Simulation summary

We ran r2SCAN+rVV10 on SbBr3 (R-3) and found that its E_form is -0.65 eV/atom. In the lab, SbBr3 (orthorhombic) shows a formation enthalpy of -259.4 kJ/mol (298 K).
When As2 Ba1 Cs4 (P4₂/mcm, tetragonal) is calculated with r2SCAN+rVV10, the hole effective mass in the heaviest direction is 1.95 mₑ, the VB1–VB2 splitting at the VBM is 0.15 eV, the minimum energy separation to the next conduction band for states near the CBM is 0.48 eV and the minimum splitting between the top two valence bands near the VBM is 0.09 eV.
When P1 Rh1 Si1 (Pmn2₁, orthorhombic) is calculated with DFT-r2SCAN, the crystal density is 5.99 g/cm^3, the cohesive energy E_c is 5.07 eV/atom and the density of states at the Fermi energy is 0.176 per eV per atom.
We ran r2SCAN+rVV10 on Cu1 S2 Zn1 (P3̄m1, trigonal) and found that its computed band-gap energy is 0.00 eV.
When K2Se3 (Cmc21) is calculated with DFT-r2SCAN, the crystal density is 3.38 g/cm^3, the ΔE vs. competing phases is -30 meV/atom and the cohesive energy E_c is 2.81 eV/atom. In the lab, it shows a density of 3.31 g/cm³ (directly measured, not X-ray density).
We ran DFT-r2SCAN on MgZn3Ti2O8 (Cc) and found that its ΔE vs. competing phases is 19 meV/atom.
When Al1 K1 O6 Si2 (P2₁, monoclinic) is calculated with DFT-r2SCAN, the crystal density is 2.42 g/cm^3, the ΔE vs. competing phases is 45 meV/atom and the cohesive energy E_c is 6.08 eV/atom. Measurements on Al1 K1 O6 Si2 (leucite, I41/a) find a density of 2.485 g/cm³ (typical of natural crystals) and a cohesive energy of 5.7718 eV per atom (atomization enthalpy at 298 K, thermochemical enthalpies).
When Cl1 H1 Pb1 S1 (C2/m, monoclinic) is calculated with r2SCAN+rVV10, the volume is 22.2 Å³ per atom.